Computed values

At the HSE06 on r²SCAN geometries level, a Zn atom (bonded to 4 O; 3.42 Å from the defect) at an O vacancy holding one H (charge +1; as H on metal; the missing O was bonded to 3 In and 1 Ga; nearest metals Ga at 1.9 Å, In at 2.3 Å, In at 2.4 Å, In at 2.5 Å and In at 3.0 Å) in amorphous InGaZnO4 of low density (5.53 g/cm³) (remark: such values missed their lab check; a learned potential made the glass) shows a quadrupole coupling C_Q of ⁶⁷Zn of 13.1 MHz.